Simulation summary

r2SCAN gives polar Pca2₁ ZrO$_{2}$ with cation-site fractions of 6.25% La and 6.25% Nb (lattice-matched to the polar phase's (001) plane under -2% biaxial strain, own minimum-energy orientation, cation disorder from a single Zr$_{28}$La$_{2}$Nb$_{2}$O$_{64}$ SQS) (remark: not checked against measurements) a theoretical band gap E$_{g}$ (counting any defect levels) of 3.56 eV.
HSE06 on r2SCAN+rVV10 geometries predicts that monoclinic (P21/c) HfO$_{2}$ with La on 12.5% of the cation sites and compensating vacancies on 3.12% of the O sites, with the dopants filling adjacent cation planes in turn, normal to the polar phase's a axis (Hf$_{28}$La$_{4}$O$_{62}$ supercell, zero stress) (remark: not checked against measurements) has a theoretical band gap E$_{g}$ (counting any defect levels) of 5.04 eV.
r2SCAN predicts that (Zn, Zr) co-doped layered hexagonal AlN with 16.7% Zn and 16.7% Zr on the cation sites, layers held flat (-1% biaxial strain relative to the wurtzite phase's (0001) plane, one Al$_{32}$Zn$_{8}$Zr$_{8}$N$_{48}$ SQS cell) (remark: the same calculation in HSE06 missed its lab check) has a theoretical band gap E$_{g}$ (counting any defect levels) of 1.29 eV.
LDA predicts that SrHfO$_{3}$ (perovskite, 8 f.u.) with In-for-Hf substitution (×1) and interstitial H (×1) (space group P1, fully optimized lattice, most stable atomic arrangement found) (remark: not checked against measurements) has a theoretical band gap E$_{g}$ of 3.96 eV.
HSE06 on r2SCAN+rVV10 geometries gives monoclinic (P21/c) Hf0.5Zr0.5O2 with Li on 6.25% of the cation sites and compensating vacancies on 4.69% of the O sites (stress-free, one quasi-random Hf15Zr15Li2O61 cell) (remark: not checked against measurements) a theoretical band gap E$_{g}$ (counting any defect levels) of 5.33 eV.
HSE06 on r2SCAN+rVV10 geometries predicts that wurtzite GaN with Zn on 8.33% of the cation sites and Sn on 8.33% of the cation sites (stress-free, one quasi-random Ga40Zn4Sn4N48 cell, uniform polarization reversal through the layered hexagonal structure) has a theoretical band gap E$_{g}$ (at the transition state) of 2.14 eV.
LDA predicts that NaCl-type MgO supercell (16 f.u.) with 1 B substituting for Mg and 1 N substituting for O (space group Cm, lowest-energy configuration sampled, fully relaxed at zero pressure) (remark: not checked against measurements) has a theoretical band gap E$_{g}$ of 4.25 eV.
HSE06 on r2SCAN+rVV10 geometries predicts that polar orthorhombic (Pca21) HfO2 with Er on 6.25% of the cation sites and compensating vacancies on 1.56% of the O sites ((001) film at +2% biaxial strain, one quasi-random Hf30Er2O63 cell) (remark: not checked against measurements; 4f levels left out) has a theoretical band gap E$_{g}$ (counting any defect levels) of 4.94 eV.
HSE06 on r2SCAN+rVV10 geometries predicts that 4-layer GaS in the AbbA-BaaB-AccA-CaaC stacking order (registry given bottom first, anions in caps) (remark: not checked against measurements) has a theoretical band gap E$_{g}$ of 2.55 eV.
HSE06 gives Hf$_{0.5}$Zr$_{0.5}$O$_{2}$:Ag (Pca2₁, 6.25% cation-site substitution, 4.69% of O sites vacant for charge balance) (zero external stress, random alloy modelled by one Hf$_{15}$Zr$_{15}$Ag$_{2}$O$_{61}$ SQS) (remark: not checked against measurements) a theoretical band gap E$_{g}$ (counting any defect levels) of 4.05 eV.
r2SCAN+rVV10 predicts that (Mg, Zr) co-doped layered hexagonal GaN with 8.33% Mg and 8.33% Zr on the cation sites, layers held flat (+2% biaxial strain relative to the wurtzite phase's (0001) plane, one Ga$_{40}$Mg$_{4}$Zr$_{4}$N$_{48}$ SQS cell) (remark: the same calculation in HSE06 missed its lab check) has a theoretical band gap E$_{g}$ (counting any defect levels) of 1.88 eV.
HSE06 on r2SCAN+rVV10 geometries gives wurtzite AlN co-doped with Li (4.17% of cation sites) and Hf (8.33% of cation sites) (stress-free, single Al$_{42}$Hf$_{4}$Li$_{2}$N$_{48}$ special quasirandom structure, lowest-barrier path found without constraints for polarization reversal in 48 formula units) a theoretical band gap E$_{g}$ (at the transition state) of 4.16 eV.
HSE06 on r2SCAN+rVV10 geometries predicts that ZrO$_{2}$:Mg (Pca2₁, 6.25% cation-site substitution, 3.12% of O sites vacant for charge balance) ((001) film, +2% biaxial strain, one Zr$_{30}$Mg$_{2}$O$_{62}$ SQS) (remark: not checked against measurements) has a theoretical band gap E$_{g}$ (counting any defect levels) of 5.25 eV.
HSE06 on r2SCAN+rVV10 geometries gives (Ca, Ti) co-doped layered hexagonal AlN with 16.7% Ca and 16.7% Ti on the cation sites, layers held flat (+3% biaxial strain relative to the wurtzite phase's (0001) plane, one Al$_{32}$Ca$_{8}$Ti$_{8}$N$_{48}$ SQS cell) (remark: this method missed its lab check) a theoretical band gap E$_{g}$ (counting any defect levels) of 1.48 eV.
HSE06 on r2SCAN+rVV10 geometries predicts that wurtzite Al0.75Sc0.25N with Ca on 8.33% of the cation sites and Ti on 8.33% of the cation sites (stress-free, one quasi-random Al28Sc12Ti4Ca4N48 cell, uniform polarization reversal through the layered hexagonal structure) has a theoretical band gap E$_{g}$ (at the transition state) of 2.27 eV.
PBEsol predicts that cubic zinc-blende Al$_{0.67}$Sc$_{0.33}$N with 4.17% of the cations substituted by Mg and 4.17% by Ti (zero external stress, random alloy modelled by one Al$_{28}$Sc$_{16}$Ti$_{2}$Mg$_{2}$N$_{48}$ SQS) (remark: the same calculation in HSE06 missed its lab check) has a theoretical band gap E$_{g}$ (counting any defect levels) of 2.47 eV.